First-principles data

Compound; System; Functional; Remark; Result
Y at the Σ13 (431)[1̄11] symmetric tilt grain boundary in bcc Mo; solute coverage of one atom per 1.01 nm²; PBEsol; the same calculation in r2SCAN missed its lab check; segregation energy from a substitutional site in bulk Mo (negative if bound) (most stable site) -1.54 eV
cobalt at the coincidence-lattice interface between Mo(110) and the N-terminated (0001̄) face of wurtzite-structure AlN; substitution at the most compressed Mo site, coverage one solute per 0.84 nm², 6 and 5 surface cells matched, relative rotation 19.5°, AlN strained 1.4% and -0.6%; r2SCAN; "not checked against measurements; an idealized interface, with no sites tried inside the AlN"; segregation energy from a substitutional site in bulk Mo (negative if bound) -0.54 eV
bismuth segregated at the Mo(001)∥TiN(001) coincidence interface; solute on an Mo site 1.8 Å from the interface, one per 0.79 nm², 8:9 cell match, 45° rotation, TiN strain -0.7% and -0.7%; r2SCAN; "not checked against measurements; an idealized interface, with no sites tried inside the TiN"; segregation energy from a substitutional site in bulk Mo (negative if bound) -2.11 eV
Ge at the coincidence boundary between Mo (110) and Ru (0001); most open Mo lattice site, one substitutional solute per 1.05 nm² of interface, 15:16 surface-cell coincidence, 24.7° rotation between lattices, Ru strain 3% / 0.9%; r2SCAN; "not checked against measurements; an idealized interface, with no sites tried inside the Ru"; segregation energy from a substitutional site in bulk Mo (negative if bound) -0.54 eV
Mn at the coincidence boundary between Mo (110) and Ti (0001); 1 solute per 1.05 nm², 15:14 surface unit cell match, twist angle 0.4°, Ti strain 1.4% and -0.6%; r2SCAN; "not checked against measurements; an idealized interface, with no sites tried inside the Ti; the partner has distorted"; segregation energy from a substitutional site in bulk Mo (negative if bound) (most stable site) -1.00 eV